Simulation summary

N on O's site in a stack of amorphous HfO2 between TiN(001) electrodes with 5.2 more O per nm², 2.1 Å from the electrode's outer plane at interface 1, at a site bonded to 1 Hf + 1 Ti, 8.6×10¹³ per cm²; hybrid DFT (HSE06) (remark: one site in one model); electrons donated by the defect to the electrode (Bader): -0.10; qB(N), the net Bader charge: -1.44 e
V_O in an o-phase Hf0.5Zr0.5O2 MIM capacitor (TiN(111) electrodes, 5.6 added O per nm²), 3.8 Å from the electrode's outer plane at interface 2, in the orthorhombic Hf0.5Zr0.5O2, at a site bonded to 1 Hf + 2 Zr, 6.3×10¹³ per cm²; LAK (remark: one site in one model); electrons donated by the defect to the electrode (Bader): -0.01
an O vacancy in a stack of monoclinic ZrO2(010) between TiN(001) electrodes with 5.5 more O per nm², 2.0 Å from the electrode's outer plane at interface 2, at a site bonded to 1 Ti + 2 Zr, 9.2×10¹³ per cm²; DFT (PBEsol) (remark: one site in one model; the defect moves or rebonds away from this site); electrons donated by the defect to the electrode (Bader): 0.93